Computed values

We ran HSE06 on NpF3 (P63/mmc, No. 194) and found that its magnetic moment is 1.00 μB per atom.
When NaLiInSbS4 (P2/m, No. 10) is calculated with HSE06, the density is 3.970 g/cm³, the mean distance to the nearest neighbour is 2.690 Å, the lattice constant a is 6.669 Å, the lattice constant b is 3.840 Å, the lattice constant c is 6.822 Å and the β of the conventional cell is 109.1 °.